First-principles data

According to MACE-MPA-0 (machine-learned potential), cubic PtLiSi (space group F-43m) (+2% biaxial strain in the (001) plane) has a cell volume per atom of 15.8 Å3/atom. At the DFT (PBEsol) level, a sheet of Bi2SeTe2 shows an electron affinity χ of 4.60 eV.